{"formula": "tetragonal TaAg3S4", "sg": "I-42m", "xc": "r2SCAN meta-GGA", "shear modulus [GPa]": 9, "Young's modulus [GPa]": 25}
{"formula": "MgNi21In6N7", "sg": "R-3", "xc": "r2SCAN meta-GGA", "net moment [μB per atom]": 0.0}
{"formula": "tetragonal MoTa2Te2(001) surface", "sg": "I4/mmm", "xc": "r²SCAN+rVV10", "work function [eV]": 3.8}
{"formula": "rhombohedral Ni4CaO8(01-12) surface", "sg": "R-3m", "xc": "r²SCAN+U", "surface energy [J/m²]": 0.9}
{"formula": "tetragonal VPd2O6", "sg": "P42/mnm", "xc": "r2SCAN meta-GGA", "net moment [μB per atom]": 0.0}
{"formula": "tetragonal Al6Ca2O11(100) surface", "sg": "P42/mnm", "xc": "r2SCAN meta-GGA", "surface energy [J/m²]": 2.0}
{"formula": "rhombohedral ScLa3O6", "sg": "R-3", "xc": "r²SCAN+U ΔSCF, scaled to measurement", "estimated energy of Ce³⁺'s lowest 4f-5d absorption [eV]": 3.03}
{"formula": "Gd3Mg2Si3O11N", "sg": "I-4", "xc": "r2SCAN meta-GGA", "density [g/cm³]": 5.84, "energy above competing phases [meV/atom]": 20, "cohesive energy [eV/atom]": 6.47}
{"formula": "cubic GaLa3N", "sg": "Pm-3m", "xc": "r²SCAN+rVV10", "shear modulus [GPa]": 46, "Young's modulus [GPa]": 113}
{"formula": "monoclinic OsIrSbTeSeS", "sg": "P21", "xc": "r²SCAN+rVV10", "energy of formation [eV per atom]": -0.4}
{"formula": "tetragonal ScBiPbO6", "sg": "P42nm", "xc": "r²SCAN+rVV10", "shear modulus [GPa]": 70, "Young's modulus [GPa]": 184}
{"formula": "rhombohedral Pt2YLa2", "sg": "R-3", "xc": "r2SCAN meta-GGA", "volume [Å³ per atom]": 27}